DFT results

Task: estimate the SG4 result for RhRu₆ [R3̄m].
Answer: enthalpy of formation 0.1 eV atom⁻¹